First-principles data

| Crystal | Symmetry | System | Functional | Result |
|---|---|---|---|---|
| HfAl3C2N2 | C2/m | on the lattice of HfMo3C2N2 | r²SCAN | mean distance to the closest neighbouring atom 2.159 angstrom; ⟨d⟩ from the Al site to its 6 NNs 2.212 angstrom |
| CdZnGe₂As₄ | I4̄ | +1.6% uniaxial strain along [001], other dimensions held | HSE | mean distance to the closest neighbouring atom 2.483 angstrom; shortest center-to-vertex distance in the Cd coordination polyhedron 2.634 angstrom; maximum distance from Cd to its first-shell neighbors 2.634 angstrom |
| Pt7In3 | C2/m | +1.6% uniaxial strain along [010], other dimensions held | r²SCAN | mean distance to the closest neighbouring atom 2.805 angstrom; shortest center-to-vertex distance in the In coordination polyhedron 2.761 angstrom; maximum distance from In to its first-shell neighbors 3.153 angstrom |
| palladium platinum germanide (Pd₂Pt₄Ge₃) | Amm2 | +2% uniaxial strain along [010], other dimensions held | r²SCAN | mean distance to the closest neighbouring atom 2.506 angstrom; shortest center-to-vertex distance in the Ge coordination polyhedron 2.448 angstrom; maximum distance from Ge to its first-shell neighbors 2.882 angstrom |
| magnesium potassium tin sulfide (MgK₂SnS₄) | P4̄2m | on the lattice of MgAg2SnS4 | r²SCAN | mean distance to the closest neighbouring atom 2.411 angstrom; ⟨d⟩ from the K site to its 4 NNs 2.696 angstrom |
| magnesium cadmium telluride (MgCd₂Te₃) | Cc | +1% uniaxial strain along [010], other dimensions held | HSE | mean distance to the closest neighbouring atom 2.819 angstrom; shortest center-to-vertex distance in the Cd coordination polyhedron 2.847 angstrom; maximum distance from Cd to its first-shell neighbors 2.856 angstrom |
| Mg₄Pd₃In intermetallic | P4/mmm | +2.4% uniaxial strain along [001], other dimensions held | r²SCAN | mean distance to the closest neighbouring atom 2.791 angstrom; shortest center-to-vertex distance in the Mg coordination polyhedron 2.742 angstrom; maximum distance from Mg to its first-shell neighbors 3.168 angstrom |
| Ru₃Ni₂Al₅ intermetallic | P2/m | +1.5% biaxial strain in the (001) plane, other dimensions held | r²SCAN | mean distance to the closest neighbouring atom 2.527 angstrom; shortest center-to-vertex distance in the Ni coordination polyhedron 2.527 angstrom; maximum distance from Ni to its first-shell neighbors 3.068 angstrom |